Simulation summary

Crystal, Space group, Theory, Remark, Energy of mixing from BaIr2As2 and BaCo2As2 in the I4/mmm structure [meV/atom]
As4Ba2CoIr3, "C222, #21", BLYP, doubtful: it includes the strain energy of another functional's geometry, -8.391